Computed values

Al3PAsSb (space group #8) was studied in r2SCAN (remark: doubtful: it includes the strain energy of another functional's geometry), where its E_form equals -0.50 eV/atom.